{"formula": "TaZnGa2", "sg": "Cmmm", "case": "(010) surface", "xc": "PBEsol", "surface energy per unit area [J m⁻²]": 1.51}
{"formula": "tetragonal NiSr2SbO6", "sg": "No. 87", "xc": "r²SCAN", "bulk modulus B [GPa]": 151}
{"formula": "zinc silicate-I", "case": "point defect Co_Zn", "xc": "r²SCAN, against HSE06's band edges", "donor transition level below the conduction band minimum [eV]": 3.04, "depth of the deepest Co level [eV]": 1.79}
{"formula": "TaNCl2", "sg": "C2/m", "xc": "r²SCAN+rVV10", "average volume per atom [Å³ per atom]": 20.9}
{"formula": "triclinic Ga3Na3SiSe8", "sg": "No. 2", "xc": "r²SCAN+rVV10", "computed energy gap [eV]": 2.19}
{"formula": "Ba6Ti3Te2O18", "sg": "Cm", "case": "(110) surface", "xc": "r²SCAN", "surface energy per unit area [J m⁻²]": 0.85}
{"formula": "Rh2Ge", "sg": "Fm-3m", "xc": "r²SCAN", "magnetic moment per atom [μB/atom]": 0.00}
{"formula": "La2W2O9", "sg": "P21/c", "xc": "r²SCAN", "ΔEf [eV/atom]": -3.04, "lab value": "La2W2O9 (P-1): formation enthalpy = -3707 kJ/mol"}
{"formula": "Zn2BeSe3", "sg": "Cc", "xc": "r²SCAN", "theoretical density [g/cm³]": 5.03, "energy above the convex hull of competing phases [meV atom⁻¹]": 11, "cohesive energy (E_coh) [eV/atom]": 3.26}
{"formula": "triclinic In8ZrRuB10O30", "sg": "No. 2", "xc": "r²SCAN", "theoretical density [g/cm³]": 5.42, "energy above the convex hull of competing phases [meV atom⁻¹]": 41, "cohesive energy (E_coh) [eV/atom]": 5.87}
{"formula": "Ta2NbRe2", "sg": "I4/mmm", "xc": "r²SCAN", "ΔEf [eV/atom]": -0.40}
{"formula": "tetragonal LiAsN2(110)", "sg": "No. 122", "case": "against: water", "xc": "HSE06, as a correction to r²SCAN+rVV10", "remark": "a learned potential puts a cut that couldn't be used 0.29 J/m² lower", "HSE06 ionization potential [eV]": 7.47, "E_vac − EC (HSE06) [eV]": 2.39}
{"formula": "monoclinic Co3CuLi5Si3O12(010)", "sg": "No. 7", "case": "on: cation", "xc": "r²SCAN+U", "CO adsorption energy at a metal or metalloid cation site [eV]": -1.48, "H2O adsorption energy at a metal or metalloid cation site [eV]": -0.79, "relative energy of adsorption ΔEad(CO) − ΔEad(H2O) at a surface metal or metalloid ion [eV]": -0.69}
{"formula": "cubic PbSrSe2", "sg": "No. 227", "xc": "HSEsol", "magnetic moment per atom [μB/atom]": 0.00}
{"formula": "orthorhombic calcium stannate (CaSnO3)", "sg": "No. 62", "case": "point defect Na_Ca", "xc": "the study of a defect (r²SCAN, against HSE06's band edges, with one trapped carrier's self-interaction removed)", "defect formation energy E_f (EF at midgap, most favorable chemical potentials) [eV]": 0.85}
{"formula": "trigonal Sn2Mg3KSb3O15", "sg": "No. 147", "xc": "r²SCAN+rVV10", "theoretical density [g/cm³]": 5.48, "energy above the convex hull of competing phases [meV atom⁻¹]": 46, "cohesive energy (E_coh) [eV/atom]": 4.75}
{"formula": "tetragonal AcSr4AsSe4", "sg": "No. 139", "xc": "HSE06", "computed minimum direct band gap [eV]": 0.92, "computed band gap including spin-orbit coupling [eV]": 0.68}
{"formula": "monoclinic GaZn3RbS5", "sg": "No. 15", "xc": "r²SCANh", "computed energy gap [eV]": 3.46}
{"formula": "Zr2Ti5Al13", "sg": "P4/mmm", "xc": "r²SCAN", "computed energy gap [eV]": 0.00}
{"formula": "orthorhombic thallium tetrachlorozincate (Tl2ZnCl4)", "sg": "No. 62", "case": "(011)-oriented surface", "xc": "r²SCAN+rVV10", "surface energy per unit area [J m⁻²]": 0.23}
{"formula": "rock-salt manganese telluride", "sg": "No. 225", "xc": "r²SCAN+rVV10, without spin-orbit coupling, averaged at 300 K, over all directions", "direction-averaged hole mass [m₀]": 0.28, "lab value": "MnTe (hexagonal, P63/mmc): hole mass = 0.3 m_e (single crystal, 6e+18 carriers per cm³, 100 K, p-type, from thermopower and resistivity)"}
{"formula": "Zr4AlC2", "sg": "Cmcm", "case": "neutral C vacancy, C-rich", "xc": "r²SCAN", "E_form [eV]": 2.42}
{"formula": "Li2Al7O2N6F", "sg": "I-4m2", "xc": "r²SCAN", "computed energy gap [eV]": 4.28}
{"formula": "orthorhombic gadolinium molybdate", "xc": "HSE06", "computed energy gap [eV]": 5.10}
{"formula": "rhombohedral Sc11CsTe8Se8", "sg": "No. 166", "xc": "r²SCAN+rVV10", "magnetic moment per atom [μB/atom]": 0.00}
{"formula": "rhombohedral Pt9Y2La", "sg": "No. 166", "xc": "r²SCAN", "magnetic moment per atom [μB/atom]": 0.00}
{"formula": "tetragonal Ni2TiSi2", "sg": "No. 139", "xc": "r²SCAN", "theoretical density [g/cm³]": 5.78, "energy above the convex hull of competing phases [meV atom⁻¹]": 75, "cohesive energy (E_coh) [eV/atom]": 5.31, "D(EF) [per eV per atom]": 0.71}
{"formula": "triclinic W5Na4S20", "sg": "No. 1", "xc": "r²SCAN+rVV10", "modulus of elasticity in shear [GPa]": 16, "Young's modulus (Y) [GPa]": 39}
{"formula": "triclinic Sn3GaMnAg7Te4Se8", "sg": "No. 1", "xc": "HSE06", "computed energy gap [eV]": 0.98}
{"formula": "hexagonal Pd2Er6Si(10-10)", "sg": "No. 189", "xc": "r²SCAN+rVV10", "vacuum work function [eV]": 3.26}
{"formula": "Hf4C3N", "sg": "R-3m", "xc": "r²SCAN", "ΔEf [eV/atom]": -1.34}
{"formula": "orthorhombic MoYO3", "sg": "No. 62", "xc": "r²SCANh", "computed energy gap [eV]": 2.53}